Computed values

An O atom (bonded to 2 In and 2 Zn; 3.35 Å from the defect) at an O vacancy (charge 0; the missing O was bonded to 2 In and 1 Zn; nearest metals In at 1.6 Å, Zn at 1.6 Å, In at 2.1 Å, Zn at 2.9 Å and Zn at 3.2 Å) in In-Zn-O in the amorphous phase (In:Zn at. ratio 1:2) was studied in LAK on r²SCAN geometries (remark: such values missed their lab check; a learned potential made the glass), where its quadrupole coupling C_Q of ¹⁷O equals -3.40 MHz.

An O atom (bonded to 3 In and 1 Zn; 2.69 Å from the defect) at interstitial H (charge -1; as H on metal; nearest metals Zn at 1.7 Å, Zn at 1.9 Å, In at 2.3 Å, Zn at 2.5 Å and Zn at 3.1 Å) in amorphous oxide with a metal composition of In:Ga:Zn = 5:1:6 was studied in r2SCAN meta-GGA (remark: such values missed their lab check; a learned potential made the glass; usually not the lowest form at this charge; includes a lasting rearrangement of the glass; the sign means little, as η is near 1), where its quadrupole coupling C_Q of ¹⁷O equals -2.58 MHz and its field-gradient asymmetry η equals 1.

An O atom (bonded to 2 Ga and 1 Zn at 1.83 to 1.98 Å) in amorphous oxide with a metal composition of In:Ga:Zn = 1:4:1 (pristine, quenched model 6) was studied in HSE06 on r²SCAN geometries (remark: such values missed their lab check; a learned potential made the glass), where its quadrupole coupling C_Q of ¹⁷O equals 6.11 MHz.

Within r2SCAN meta-GGA, an O atom (bonded to 1 In and 2 Zn at 1.89 to 2.00 Å) in amorphous oxide with a metal composition of In:Ga:Zn = 3:2:1 (pristine, quenched model 8) (remark: such values missed their lab check; a learned potential made the glass; the sign means little, as η is near 1) is found to have a quadrupole coupling C_Q of ¹⁷O of 4.39 MHz and a field-gradient asymmetry η of 0.96.

Within HSE06 on r²SCAN geometries, an O atom (bonded to 2 Ga and 1 Zn; 2.94 Å from the defect) at an O vacancy (charge +2; the missing O was bonded to 2 In, 1 Ga and 1 Zn; nearest metals In at 2.3 Å, In at 2.5 Å, Ga at 2.5 Å, Zn at 2.5 Å and In at 3.3 Å) in amorphous In-Ga-Zn oxide (In:Ga:Zn = 1:2:1) (remark: such values missed their lab check; a learned potential made the glass) is found to have a quadrupole coupling C_Q of ¹⁷O of 6.50 MHz.

An O atom (bonded to 2 Ga and 1 Zn; 2.86 Å from the defect) at an O vacancy with one H 2.6 Å away (charge -1; as H on metal; the missing O was bonded to 2 In and 2 Zn; the metals nearest to the vacant site are In at 1.6 Å, In at 2.0 Å, Zn at 2.2 Å, Zn at 2.3 Å and Ga at 3.4 Å) in low-density a-InGaZnO4 model with ρ = 5.24 g·cm⁻³ was studied in HSE06 on r²SCAN geometries (remark: such values missed their lab check; a learned potential made the glass; metals trap two of the electrons, and in HSE06 such forms are almost never as stable as charge +1), where its quadrupole coupling C_Q of ¹⁷O equals 4.68 MHz.

An O atom (bonded to 3 Ga; 3.04 Å from the defect) at interstitial H (charge +1; as a hydroxyl; nearest metals Ga at 2.3 Å, Ga at 2.3 Å, Ga at 2.5 Å, Ga at 3.3 Å and Ga at 3.3 Å) in Ga-Zn-O in the amorphous phase (Ga:Zn at. ratio 5:1) was studied in HSE06 on r²SCAN geometries (remark: such values missed their lab check; a learned potential made the glass), where its quadrupole coupling C_Q of ¹⁷O equals 5.58 MHz.

Within r2SCAN meta-GGA, an O atom (neighbours Ga at 2.02 Å (which has 4 O), In at 2.10 Å (5 O), Ga at 2.20 Å (5 O), In at 2.23 Å (5 O); 2.4 Å from the defect) at an O vacancy (charge 0; the missing O was bonded to 3 In and 1 Ga; nearest metals Ga at 1.8 Å, In at 2.0 Å, In at 2.0 Å, In at 2.8 Å and In at 3.6 Å) in amorphous In-Ga oxide (In:Ga = 1:2) (remark: such values missed their lab check; a learned potential made the glass) is found to have a quadrupole coupling C_Q of ¹⁷O of 3.15 MHz and a field-gradient asymmetry η of 0.80.

Within HSE06 on r²SCAN geometries, an O atom (bonded to 4 In at 2.15 to 2.33 Å) in In-Zn-O in the amorphous phase (In:Zn at. ratio 5:1) (pristine, quenched model 7) (remark: such values missed their lab check; a learned potential made the glass) is found to have a quadrupole coupling C_Q of ¹⁷O of -2.13 MHz.

Within LAK on r²SCAN geometries, an O atom (bonded to 1 Ga and 3 Zn; 3.42 Å from the defect) at an O vacancy (charge +2; the missing O was bonded to 4 Zn; nearest metals Zn at 2.2 Å, Zn at 2.5 Å, Zn at 2.6 Å, Ga at 3.3 Å and Ga at 3.6 Å) in amorphous oxide with a metal composition of In:Ga:Zn = 1:1:2 (remark: such values missed their lab check; a learned potential made the glass) is found to have a quadrupole coupling C_Q of ¹⁷O of 2.42 MHz.

An O atom (bonded to 1 In, 1 Ga and 2 Zn at 1.80 to 2.23 Å) in amorphous In-Ga-Zn oxide (In:Ga:Zn = 2:1:2) (defect-free, quenched sample 6) was studied in r2SCAN meta-GGA (remark: such values missed their lab check; a learned potential made the glass), where its quadrupole coupling C_Q of ¹⁷O equals -2.64 MHz and its field-gradient asymmetry η equals 0.86.

An O atom (bonded to 1 In and 3 Zn; 3.76 Å from the defect) at interstitial H (charge -1; as a hydroxyl; nearest metals Zn at 2.3 Å, Zn at 2.3 Å, Zn at 2.5 Å, Zn at 2.5 Å and In at 2.6 Å) in In-Zn-O in the amorphous phase (In:Zn at. ratio 1:5) was studied in r2SCAN meta-GGA (remark: such values missed their lab check; a learned potential made the glass; it may ionize in a larger cell; metals trap two of the electrons, and in HSE06 such forms are almost never as stable as charge +1), where its quadrupole coupling C_Q of ¹⁷O equals -3.26 MHz and its field-gradient asymmetry η equals 0.36.

An O atom (bonded to 1 In and 3 Zn; to 1 In and 2 Zn without the defect; 3.44 Å from the defect) at interstitial H (charge -1; as a hydroxyl; nearest metals Zn at 2.5 Å, In at 2.6 Å, In at 2.8 Å, Zn at 2.8 Å and In at 3.5 Å) in In-Zn-O in the amorphous phase (In:Zn at. ratio 1:1) was studied in HSE06 on r²SCAN geometries (remark: such values missed their lab check; a learned potential made the glass; it may ionize in a larger cell; metals trap two of the electrons, and in HSE06 such forms are almost never as stable as charge +1; includes a lasting rearrangement of the glass), where its quadrupole coupling C_Q of ¹⁷O equals 3.34 MHz.

An O atom (bonded to 3 Ga; 3.05 Å from the defect) at interstitial H (charge -1; as a hydroxyl; nearest metals Ga at 2.4 Å, Ga at 2.4 Å, Ga at 2.9 Å, Ga at 3.3 Å and Ga at 3.4 Å) in amorphous Ga2O3 was studied in r2SCAN meta-GGA (remark: such values missed their lab check; a learned potential made the glass; metals trap two of the electrons; includes a lasting rearrangement of the glass), where its quadrupole coupling C_Q of ¹⁷O equals 5.59 MHz and its field-gradient asymmetry η equals 0.10.

An O atom (bonded to 4 In; 2.83 Å from the defect) at interstitial H (charge -1; as H on metal; nearest metals In at 1.9 Å, In at 2.0 Å, Ga at 2.7 Å, In at 3.2 Å and In at 3.2 Å) in In-Ga-O in the amorphous phase (In:Ga at. ratio 3:1) was studied in r2SCAN meta-GGA (remark: such values missed their lab check; a learned potential made the glass; usually not the lowest form at this charge; includes a lasting rearrangement of the glass), where its quadrupole coupling C_Q of ¹⁷O equals -0.93 MHz and its field-gradient asymmetry η equals 0.65.

An O atom (bonded to 3 Ga; 1.52 Å from the defect) at an O vacancy (charge +2; the missing O was bonded to 1 In and 2 Ga; nearest metals Ga at 1.7 Å, Ga at 1.8 Å, In at 2.1 Å, Ga at 2.9 Å and Ga at 3.2 Å) in In-Ga-O in the amorphous phase (In:Ga at. ratio 1:1) was studied in LAK on r²SCAN geometries (remark: such values missed their lab check; a learned potential made the glass; includes a lasting rearrangement of the glass), where its quadrupole coupling C_Q of ¹⁷O equals 4.20 MHz.